Simulation summary

crystal & symmetry & case & method & remark & result \\
\hline
β-InSe & - & - & r2SCAN+SOC & The undoped crystal's own electrons and holes change the coefficient by 10 μV/K or more up to 10¹⁸ per cm³ at 900 K, and the second set's often at heavier doping and lower temperature too. Those values hang on the gap, and on giving electrons and holes the same relaxation time. r2SCAN usually makes a gap too narrow. HSE06 gives these bands a gap of 1.18 eV & undoped conductivity over relaxation time (600 K) 0.00074 ×10¹⁸ per Ω m s; undoped conductivity over relaxation time (900 K) 0.021 ×10¹⁸ per Ω m s \\
K2Ni3S4 & Fddd & - & r²SCAN & - & vibrational free energy (50 K) 38 meV/atom; vibrational free energy (100 K) 34 meV/atom; vibrational free energy (200 K) 18 meV/atom; vibrational free energy (298 K) -9 meV/atom; vibrational free energy (600 K) -133 meV/atom; vibrational free energy (1000 K) -357 meV/atom \\
La3AgSiS7 & P6_3 & - & r²SCAN & - & rms displacement at 298 K (Ag, c) 0.132 Å; rms displacement at 298 K (Ag, perpendicular to c) 0.099 Å; rms displacement at 298 K (La, c) 0.087 Å; rms displacement at 298 K (La, perpendicular to c) 0.087 Å; rms displacement at 298 K (Si, c) 0.076 Å; rms displacement at 298 K (Si, perpendicular to c) 0.087 Å \\
Mg3PtAu2 & P4/mmm & - & r²SCAN & - & plasma energy (a) 8.0 eV; plasma energy (c) 7.1 eV \\
MgZn2(AsO4)2 & P2_1/c & at a temperature of 300 K & r²SCAN & - & frequency below which heat is carried in 100 nm grains (50%) 58 cm-1; frequency below which heat is carried in 100 nm grains (90%) 240 cm-1 \\
SrGaO(BO3) & Pccn & - & r²SCAN & - & rms displacement at 298 K (B, a) 0.086 Å; rms displacement at 298 K (B, b) 0.102 Å; rms displacement at 298 K (B, c) 0.096 Å; rms displacement at 298 K (O, a) 0.111 Å; rms displacement at 298 K (O, b) 0.122 Å; rms displacement at 298 K (O, c) 0.100 Å \\
CuAuS4 & P2/c & - & r2SCAN+SOC & The undoped crystal's own electrons and holes change the coefficient by 10 μV/K or more up to 10¹⁸ per cm³ at 300 K, up to 10¹⁹ at 600 K and up to 10²⁰ at 900 K, and the second set's often at heavier doping and lower temperature too. Those values, of which some even have their sign reversed, hang on the gap, and on giving electrons and holes the same relaxation time. r2SCAN usually makes a gap too narrow. HSE06 gives these bands a gap of 0.71 eV & undoped Seebeck coefficient (300 K) -66 μV/K; undoped Seebeck coefficient (600 K) -54 μV/K; undoped Seebeck coefficient (900 K) -27 μV/K \\
HfRuIrAl & F-43m & at a temperature of 600 K & r²SCAN & - & cubic forces at classical thermal displacements percent of harmonic 14; four phonon percent of heat carrying phonons scattering 7; tunnelling percent of conductivity 1 \\
Ti8CN7 & Fm-3m & - & r²SCAN & - & mean linear thermal expansion at 300 K 7.2 ppm/K; mean linear thermal expansion from 300 to 1000 K 8.8 ppm/K; fully quasi harmonic thermal expansion at 300 K 7.5 ppm/K; electrons part of thermal expansion 0.1 ppm/K; mean Gruneisen parameter at 300 K 1.90; thermal pressure at 300 K 6.2 MPa/K \\
NaGaSiO4 & P63 & - & r²SCAN & - & strongest infrared line 924 cm-1; strongest infrared line's intensity 1131 km/mol; total infrared intensity 3960 km/mol; highest polar longitudinal frequency 1038 cm-1 \\
BaCaAuSb & F-43m & - & r2SCAN+rVV10 and r2SCAN & - & electron Frohlich coupling 0.298; electron polaron binding 5.3 meV; electron polaron mass 0.18 m_e; hole Frohlich coupling 0.352; hole polaron binding 6.3 meV; hole polaron mass 0.28 m_e \\
Ba6PtS5 & C2/m & at a temperature of 600 K & r2SCAN+rVV10 & - & cubic forces at classical thermal displacements percent of harmonic 28; four phonon percent of heat carrying phonons scattering 12 \\
Rb2ZrF6 & P-3m1 & - & r²SCAN & - & mean phonon frequency (Rb) 77 cm-1; mean phonon frequency (Zr) 235 cm-1; mean phonon frequency (F) 252 cm-1 \\
cristobalite-type BPO4 & - & at a temperature of 300 K & r²SCAN & - & lattice thermal conductivity within one 100 nm grain (a) 32 W/(m K); lattice thermal conductivity within one 100 nm grain (b) 32 W/(m K); lattice thermal conductivity within one 100 nm grain (c) 26 W/(m K) \\
Ti(TeO3)2 & P2_1/c & holes & r2SCAN+SOC & - & Seebeck coefficient at 300 K (doping 1e+18 per cm³) 688 μV/K; Seebeck coefficient at 300 K (doping 1e+19 per cm³) 490 μV/K; Seebeck coefficient at 300 K (doping 1e+20 per cm³) 298 μV/K; Seebeck coefficient at 300 K (doping 1e+21 per cm³) 139 μV/K \\
CaZnSn & P6_3/mmc & conduction-band electrons & HSE06+SOC & - & Seebeck coefficient at 300 K (doping 1e+18 per cm³) -34 μV/K; Seebeck coefficient at 300 K (doping 1e+19 per cm³) -34 μV/K; Seebeck coefficient at 300 K (doping 1e+20 per cm³) -38 μV/K; Seebeck coefficient at 300 K (doping 1e+21 per cm³) -43 μV/K \\
Li2SO4·H2O & P2_1 & - & r²SCAN & - & highest phonon frequency 3663 cm-1; highest longitudinal phonon frequency at gamma 3663 cm-1; mean phonon frequency 731 cm-1; Debye temperature of the mean phonon frequency 1402 K; widest phonon gap 1910 cm-1; zero point energy 135.9 meV/atom \\
CaMg3O4 & Pmmm & - & r²SCAN & - & electronic permittivity 3.23; ionic permittivity 13.4; refractive index 1.80; birefringence 0.016; reflectance below the gap 0.081; electronic polarisability 8.57 Å³ per formula unit \\
Ca2MgO3 & P-3m1 & - & r²SCAN & - & mean phonon frequency (Ca) 259 cm-1; mean phonon frequency (Mg) 272 cm-1; mean phonon frequency (O) 374 cm-1 \\
double perovskite LiBa2ReO6 & - & - & r²SCAN & - & energy of formation -2.59 eV per atom \\
In6ReO12 & R-3 & at a temperature of 300 K & r²SCAN & - & frequency below which heat is carried (50%) 56 cm-1; frequency below which heat is carried (90%) 310 cm-1 \\
Hf2NiRuSb2 & I-42d & - & r²SCAN & - & mean longitudinal polar phonon 31 meV \\
Ca2Cu3O5 & Cmmm & at a temperature of 300 K & r²SCAN & - & cubic forces at classical thermal displacements percent of harmonic 18; four phonon percent of heat carrying phonons scattering 15; tunnelling percent of conductivity 11 \\
L12 ErPt3 & - & - & r²SCAN & - & vibrational free energy (50 K) 21 meV/atom; vibrational free energy (100 K) 15 meV/atom; vibrational free energy (200 K) -10 meV/atom; vibrational free energy (298 K) -47 meV/atom; vibrational free energy (600 K) -205 meV/atom; vibrational free energy (1000 K) -474 meV/atom \\